Simulation summary

When Ti4Mg3 (P6/mmm) (on the lattice of Ti4Al3) is calculated with rMS-RPBEl, the average DOS within approximately ±0.2 eV of the Fermi level is 1.406 states/eV per atom.
When YGe3 (Cmcm) (+2% uniaxial strain along [010], other dimensions held) is calculated with WC, the average DOS within approximately ±0.2 eV of the Fermi level is 0.309 states/eV per atom.
When MgScPtRh (#216) is calculated with DFT (r2SCAN) (remark: doubtful), the average DOS within approximately ±0.2 eV of the Fermi level is 0.415 states/eV per atom.
When CuGeSbTe (#160) is calculated with HSE12s, the average DOS within approximately ±0.2 eV of the Fermi level is 0.092 states/eV per atom.
When BaGaSiF (#129) (in the BaAlSiF lattice) is calculated with DFT (r2SCAN) (remark: doubtful), the average DOS within approximately ±0.2 eV of the Fermi level is 0.097 states/eV per atom.
When SrNiZnAl2 (#107) (in the SrPtZnAl2 lattice) is calculated with optB88-vdW, the average DOS within approximately ±0.2 eV of the Fermi level is 0.633 states/eV per atom.
When BaIrSiO6 (#149) (+1% strain applied along the [11-20] axis) is calculated with vdW-DF-C09, the average DOS within approximately ±0.2 eV of the Fermi level is 0.663 states/eV per atom, the DOS spin polarization near EF is 28.24 % and the maximum site-projected spin moment is 0.602 μB.
When ScNb2Si2 (#127) is calculated with hybrid DFT (HSE06), the average DOS within approximately ±0.2 eV of the Fermi level is 0.281 states/eV per atom.
When ordered Pd2In0.5Ga0.5Al2 (#12) (at p = 9 GPa) is calculated with HISS, the average DOS within approximately ±0.2 eV of the Fermi level is 0.194 states/eV per atom.
When Y2ZnAl (P4/mmm) is calculated with SCAN, the average DOS within approximately ±0.2 eV of the Fermi level is 0.527 states/eV per atom and the average electron speed at the Fermi level is 4.083 10⁵ m/s.
When LaYSnSe (R3m) is calculated with hybrid DFT (HSE06), the average DOS within approximately ±0.2 eV of the Fermi level is 0.246 states/eV per atom and the average electron speed at the Fermi level is 5.041 10⁵ m/s.
When Nb5In (#189) (in the Zr5In lattice) is calculated with optB86b-vdW, the average DOS within approximately ±0.2 eV of the Fermi level is 1.495 states/eV per atom.
When PtNi2Co3 (#123) is calculated with r2SCAN+SOC, the average DOS within approximately ±0.2 eV of the Fermi level is 0.955 states/eV per atom, the maximum site-projected spin moment is 2.017 μB and the maximum absolute m_orb over all atomic sites is 0.088 μB.
When blue gold (AuIn2) (+0.5% biaxial strain parallel to (110)) is calculated with DFT-LDA, the average DOS within approximately ±0.2 eV of the Fermi level is 0.336 states/eV per atom, the average electron speed at the Fermi level is 11.94 10⁵ m/s, the strain energy is 0.195 meV atom⁻¹ and the mean in-plane normal stress in the tension-positive convention is 0.415 GPa.
We ran r2SCAN-L on ordered Ba0.5Ca0.5 (#227) (remark: doubtful) and found that its average DOS within approximately ±0.2 eV of the Fermi level is 1.271 states/eV per atom and its average electron speed at the Fermi level is 2.125 10⁵ m/s.
We ran optB86b-vdW on MgAgSe2O6 (#12) and found that its average DOS within approximately ±0.2 eV of the Fermi level is 0.249 states/eV per atom.
We ran HISS+SOC on WOF3 (#63) (+2.4% biaxial strain parallel to (100)) and found that its average DOS within approximately ±0.2 eV of the Fermi level is 0.161 states/eV per atom.
When Zr4C5 (#87) (in the Ti4C5 lattice) is calculated with SCAN, the average DOS within approximately ±0.2 eV of the Fermi level is 0.314 states/eV per atom.
We ran DFT (PBEsol) on SnGe5Si2 (Cmm2) (+3% biaxial strain in the (001) plane) and found that its average DOS within approximately ±0.2 eV of the Fermi level is 0.043 states/eV per atom, its strain energy is 15.05 meV atom⁻¹ and its mean in-plane normal stress in the tension-positive convention is 3.276 GPa.
We ran HSEsol on AgSn2 (P63/mmc) and found that its average DOS within approximately ±0.2 eV of the Fermi level is 0.389 states/eV per atom.
When MoV2S6 (R-3) is calculated with vdW-DF, the average DOS within approximately ±0.2 eV of the Fermi level is 0.686 states/eV per atom.
When Pd2AgZn (#225) (at p = 12 GPa) is calculated with hybrid DFT (HSE06), the average DOS within approximately ±0.2 eV of the Fermi level is 0.121 states/eV per atom.
When AgCuNi2O4 (P-6m2) is calculated with AM05+SOC, the average DOS within approximately ±0.2 eV of the Fermi level is 0.612 states/eV per atom, the maximum site-projected spin moment is 0.564 μB and the maximum absolute m_orb over all atomic sites is 0.047 μB.
When η-AuSn4 (#68) (+3% strain applied along the [100] axis) is calculated with hybrid DFT (HSE06), the average DOS within approximately ±0.2 eV of the Fermi level is 0.411 states/eV per atom and the σ_uniaxial (tensile > 0) is 2.141 GPa.